Simulation summary

Formula & Symmetry & Functional & CBM effective mass [m0] \\
\hline
trigonal lanthanum aluminate & P3m1 & PW91 & 0.40 \\